Computed values

At the hybrid DFT (HSE06) level, the point defect Au_Sn in rutile tin dioxide (lowest-energy structure taken separately for each charge) (remark: the supercell may bias an open shell's anisotropy; a doubtful electronic state; it may have changed its form; not checked against measurements) shows a formation enthalpy change of the defect in charge state 0 with +2% equibiaxial strain in the (001) plane of -65 meV.